{"compound": "Fe2IrSi", "space_group": "P-43m", "method": "r²SCAN", "net magnetization [Bohr magnetons per atom]": 1.28}
{"compound": "SnHg2Se4", "space_group": "I-42m", "method": "r2SCAN+rVV10", "bulk modulus B [GPa]": 30}
{"compound": "AuZrLi2", "space_group": "F-43m", "method": "r²SCAN", "E_form [eV/atom]": -0.24}
{"compound": "ScSI", "space_group": "Pmmn", "method": "r2SCAN+D3", "mass per unit volume [g/cc]": 3.82, "ΔE vs. competing phases [meV per atom]": -10}
{"compound": "BiBr3", "space_group": "P63/mmc", "method": "r2SCAN+D4", "E_form [eV/atom]": -0.73, "experiment": "BiBr3 (P21/c): formation enthalpy = -276.1 kJ/mol (298 K)"}
{"compound": "FeNi2Pt", "space_group": "P4/mmm", "method": "r2SCAN+rVV10", "maximum local moment m_max [μB]": 3.32, "magnetization [T]": 1.26, "abs(P(E_F)) [%]": 54, "energetic preference for ferromagnetism over the lowest-lying alternative ordering [meV per magnetic atom]": 23}
{"compound": "BaFe4S5", "space_group": "C2/m", "method": "r²SCAN", "cell volume per atom [A^3/atom]": 23.4}
{"compound": "PtLi2As", "space_group": "F-43m", "method": "r²SCAN", "cell volume per atom [A^3/atom]": 13.7}